DFT results

Cd₄Zn₄S₇Te [Pm], Al dopant on a Zn site (Al_Zn) (site 1 of 4), 1 in 8
functional: DFT (LDA)
remark: doubtful: it includes the strain energy of another functional's geometry
ΔE_sub: 0.4 eV

W₂SeTe₃, Cl dopant on a Te site (Cl_Te) (site 1 of 3) in a sheet, 1 in 18
functional: DFT-r2SCAN
remark: doubtful
ΔE_sub: 0.3 eV

RhCu₂ [P3̄m1], Ag dopant on a Rh site (Ag_Rh), 1 in 9
functional: DFT-r2SCAN
ΔE_sub: 0.5 eV

CrN [I4/mmm], Mn substituting for Cr, 1 in 16
functional: vdW-DF-cx
remark: doubtful: it includes the strain energy of another functional's geometry
ΔE_sub: 0.5 eV

SbSe [P3̄m1], Cl dopant on a Se site (Cl_Se) (site 3 of 3), 1 in 24
functional: mBEEF
remark: doubtful: it includes the strain energy of another functional's geometry
ΔE_sub: 0.0 eV

BaSrPt [F-43m], Cu substituting for Pt, 1 in 8
functional: DFT-r2SCAN
remark: doubtful
ΔE_sub: 2.4 eV

1T-NbSe2 [P-3m1], Re substituting for Nb, 1 in 9
functional: SevenNet-l3i5 (machine-learned potential)
remark: doubtful: it includes the strain energy of another functional's geometry
ΔE_sub: 1.6 eV

Ta₂CoSi₂ [C2/m], Pt dopant on a Co site (Pt_Co), 1 in 6
functional: DFT-r2SCAN
ΔE_sub: 0.2 eV

scheelite-type yttrium vanadate [I4₁/a], Ag dopant on an Y site (Ag_Y), 1 in 4
functional: DFT-r2SCAN
ΔE_sub: 12.2 eV

Mn3B2O6 [Pnnm], As substituting for O (site 2 of 2), 1 in 24
functional: DFT-PBEsol
remark: not the ground state
ΔE_sub: 5.4 eV

disodium tellurite [P2₁/c], Se dopant on an O site (Se_O) (site 3 of 3), 1 in 24
functional: DFT-PBEsol
ΔE_sub: 3.0 eV

D022 NbPd3 [I4/mmm], Zr substituting for Pd (site 1 of 2), 1 in 27
functional: r2SCAN+SOC
ΔE_sub: 0.6 eV

RuFeTe₄ [P2/m], S dopant on a Te site (S_Te) (3-fold site), 1 in 16
functional: DFT-HSE06
ΔE_sub: 0.3 eV

pyrochlore bismuth platinate, Al dopant on a Pt site (Al_Pt), 1 in 8
functional: DFT-r2SCAN
ΔE_sub: -5.9 eV

Ag8Sn3 [C2/m], Al substituting for Sn (next to 11 Ag and 1 Sn), 1 in 9
functional: DFT-PBEsol
ΔE_sub: -0.2 eV

Nb₂CSe₂, Si dopant on a C site (Si_C) in a sheet, 1 in 9
functional: SG4
remark: doubtful: it includes the strain energy of another functional's geometry
ΔE_sub: 1.9 eV

TaNbN₂ [P321], As dopant on a N site (As_N) (next to 2 Nb and 3 Ta), 1 in 18
functional: rMS-RPBEl
remark: doubtful: it includes the strain energy of another functional's geometry
ΔE_sub: 5.2 eV

Fe2CoSn3 [Cmmm], Pt substituting for Co, 1 in 6
functional: optPBE-vdW
remark: doubtful: it includes the strain energy of another functional's geometry
ΔE_sub: -0.4 eV

rhombohedral barium titanium oxide, Na dopant on a Ti site (Na_Ti), 1 in 7
functional: rMS-RPBEl
remark: doubtful: it includes the strain energy of another functional's geometry
ΔE_sub: 9.5 eV

Sc₂AgGa [Fm3̄m], Pb dopant on a Ga site (Pb_Ga), 1 in 8
functional: DFT-PBEsol
ΔE_sub: 0.4 eV

Ga₃Al₃B₂P₈ [R3m], As dopant on a P site (As_P) (site 1 of 8), 1 in 24
functional: PET-OMat-S+D3(BJ) (machine-learned potential)
ΔE_sub: 0.1 eV

orthorhombic BeSiN2 [Pna21], Re substituting for Si, 1 in 8
functional: r2SCAN+D3(BJ)
ΔE_sub: 6.9 eV

HgZn₂Se₃ [Cc], S dopant on a Se site (S_Se) (site 2 of 3), 1 in 18
functional: vdW-DF3-opt1
remark: doubtful: it includes the strain energy of another functional's geometry
ΔE_sub: -0.3 eV

Cu₂InAlO₄ [Pmma], Ag dopant on a Cu site (Ag_Cu) (site 1 of 2), 1 in 8
functional: mBEEF
remark: doubtful: it includes the strain energy of another functional's geometry
ΔE_sub: 0.5 eV